| crystal | case | method | remark | minimum removal energy over the sites sampled, any ligands coming from the surface [eV] |
|---|---|---|---|---|
| 3.7 O/nm² adsorbed on the initially bare 4H-SiC (11-20) surface | removal of one surface atom as Si(g), 1.07 nm² cell | RPBE//r2SCAN+rVV10 | not checked against measurements; a lower structure may exist; a rebuilt layer, which a real surface needn't reach; an upper bound | 7.72 |
| NH<sub>2</sub>-functionalized reconstructed α-cristobalite SiO<sub>2</sub>(101) after adsorbing 1.2 HCl per square nanometre | removal of one surface atom as H2O(g), 1.63 nm² cell | r2SCAN+rVV10 | not checked against measurements; an upper bound; the surface is metastable, as it has a lower form | 4.16 |
| Nb(110) slab, initially bare, with O surface coverage of 4.3 atoms per square nanometre | removal of one surface atom as NbO2(g), 0.92 nm² cell | rev-vdW-DF2//r2SCAN+rVV10 | not checked against measurements; an upper bound | 8.92 |
| W(110) slab, initially bare, with S surface coverage of 7.1 atoms per square nanometre | removal of one surface atom as W(g), 0.85 nm² cell | RPBE//r2SCAN+rVV10 | not checked against measurements; an upper bound | 8.21 |
| clean (110) surface of GaAs following HCl adsorption to a coverage of 2.2 molecules/nm² | removal of one surface atom as GaCl3(g), 1.35 nm² cell | rev-vdW-DF2//r2SCAN+rVV10 | not checked against measurements; an upper bound | 2.84 |
| initially bare Ir(111), after adsorbing 3.9 O per nm² | removal of one surface atom as IrO2(g), 0.76 nm² cell | r2SCAN+rVV10 | not checked against measurements; an upper bound | 7.50 |
| Ge(111)-Cl surface with 9.6 nm⁻² of additional adsorbed Cl on top of one Cl per top Ge atom | removal of one surface atom as GeCl4(g), 1.25 nm² cell | rev-vdW-DF2//r2SCAN+rVV10 | not checked against measurements; a rebuilt layer, which a real surface needn't reach; an upper bound | 1.51 |
| initially clean α-Al<sub>2</sub>O<sub>3</sub>(1-102) surface after adsorption of 6.6 HF molecules per nm² | removal of one surface atom as AlF3(g), 1.22 nm² cell | rev-vdW-DF2//r2SCAN+rVV10 | not checked against measurements; an upper bound | 4.53 |
| initially uncovered monoclinic-phase WO<sub>3</sub> (001) facet following adsorption of 1.8 HBr per square nanometre | removal of one surface atom as H2O(g), 1.08 nm² cell | RPBE//r2SCAN+rVV10 | not checked against measurements; an upper bound | 0.50 |
| diamond(111), with one H on each top C atom, after replacing 1.1 H per nm² by F | removal of one surface atom as CF(g), 0.88 nm² cell | HSE06//r2SCAN+rVV10 | not checked against measurements; an upper bound | 10.11 |
| Cu(100) slab, initially bare, with F surface coverage of 7.9 atoms per square nanometre | removal of one surface atom as CuF2(g), 1.01 nm² cell | r2SCAN+rVV10 | not checked against measurements; an upper bound | 4.07 |
| Si(111) terminated with one F per outermost Si atom | removal of one surface atom as SiF(g), 1.15 nm² cell | rev-vdW-DF2//r2SCAN+rVV10 | not checked against measurements; an upper bound | 5.43 |
| initially bare Al(100), after adsorbing 12.6 I per nm² | removal of one surface atom as AlI(g), 1.27 nm² cell | RPBE//r2SCAN+rVV10 | not checked against measurements; a lower structure may exist; a rebuilt layer, which a real surface needn't reach; an upper bound; its electronic state is in doubt; may include the layer's own relaxation | -0.56 |
| TiO<sub>2</sub>-terminated tetragonal SrTiO<sub>3</sub>(001), initially clean, with 7.4 HCl nm⁻² adsorbed | removal of one surface atom as TiCl4(g), 1.21 nm² cell | HSE06//r2SCAN+rVV10 | not checked against measurements; a rebuilt layer, which a real surface needn't reach; an upper bound | 3.97 |
| HCl/a-HfO<sub>2</sub> (coverage 7.5 nm⁻², clean starting surface) | removal of one surface atom as HfCl4(g), 1.20 nm² cell | rev-vdW-DF2//r2SCAN+rVV10 | not checked against measurements; a rebuilt layer, which a real surface needn't reach; an upper bound; one patch of a glass that a learned potential made | 1.78 |
| initially bare cubic TaN(100), after adsorbing 15.6 F per nm² | removal of one surface atom as TaF5(g), 0.77 nm² cell | rev-vdW-DF2//r2SCAN+rVV10 | not checked against measurements; a rebuilt layer, which a real surface needn't reach; an upper bound; r2SCAN+rVV10's magnetism here may be an artefact; the slab may be too thin; the starting surface has a lower form | 5.79 |